Computed values

At the RPBE//rev-vdW-DF2 level, the reaction Ru(CO)5* → Ru(CO)4* + CO* on Ru(0001) precovered with 7.5 H per nm² (1.59 nm² cell) shows an energy of the transition state relative to the gas-phase reactant of -1.77 eV and an energy of the transition state less that on the clean surface, both relative to the gas of 0.47 eV.
At the RPBE//rev-vdW-DF2 level, the reaction Ir(CH2CHCH2)(CO)3* → Ir(CO)3* + CH2CHCH2* on Ir(111) precovered with 7.4 O per nm² (1.61 nm² cell) (remark: the barrier may be far too high, as the path may not begin at the reactant's lowest pose; a lower path, on which other bonds change too, may exist) shows an energy of the transition state relative to the gas-phase reactant of 1.92 eV and an energy of the transition state less that on the clean surface, both relative to the gas of 2.75 eV.
According to RPBE//rev-vdW-DF2, BH3* → BH2* + H* on Mo(321) precovered with 3.6 N(CH3)2/nm² (1.11 nm² cell) (remark: any barrier to entering the layer is left out) has an energy of the transition state relative to the gas-phase reactant of -1.87 eV.
At the r2SCAN+rVV10//rev-vdW-DF2 level, the reaction Rh(cod)(Cp)* → Rh(cyclo[CCHCHCHCH])(cod)* + H* on Rh(211) precovered with 11.2 H per nm² (1.78 nm² cell, cod: 1,5-cyclooctadiene) (remark: the same calculation in rev-vdW-DF2 missed its lab check on clean surfaces' barriers; the slab's lower magnetic state isn't used) shows an energy of the transition state relative to the gas-phase reactant of -1.94 eV and an energy of the transition state less that on the clean surface, both relative to the gas of 1.44 eV.